Calculated properties

When Sr2Pt4Sn3As (P-4m2) is calculated with r2SCAN, the interband ε2 (0.5 eV) is 73, the interband ε2 (0.75 eV) is 47, the interband ε2 (1 eV) is 35, the interband ε2 (1.25 eV) is 35, the interband ε2 (1.5 eV) is 19 and the interband ε2 (2 eV) is 13. When C₁₈H₁₂Br₅Fe₂N₆S₆ (R3) is calculated with r2SCAN+rVV10, the magnetic moment is 0.10 μB/atom. When CoNiSe₄ (P2₁/c) is calculated with r2SCAN, the mean Bader charge (Ni) is 0.61 e, the mean Bader charge (Co) is 0.59 e and the mean Bader charge (Se) is -0.30 e. When Bi₂Sr₂Ba (P3̄m1) is calculated with r2SCAN+rVV10, the electrons per atom (filled shells, Ba 5p) is 6.0, the band centre from the valence band top (filled shells, Ba 5p) is -13.49 eV, the electrons per atom (filled shells, Bi 6s) is 1.8, the band centre from the valence band top (filled shells, Bi 6s) is -9.45 eV, the electrons per atom (filled shells, Bi 6p) is 5.0 and the band centre from the valence band top (filled shells, Bi 6p) is -0.88 eV. When MnCuAu5 (P4/mmm) is calculated with r2SCAN, the formation energy is -0.11 eV/atom. We ran r2SCAN+U on Cu₂NbV₃P₆O₂₄ (P1) and found that its electron mass (at 18° from the normal to the ac plane) is 36 m_e. When La4CuTe3 (P2/c) is calculated with r2SCAN+rVV10, the theoretical band gap with spin-orbit coupling is 0.00 eV. We ran r2SCAN on Ag(AsF6)F (Pnma) and found that its hole mass (along a) is 2.7 m_e and its hole mass (along b) is 6.4 m_e.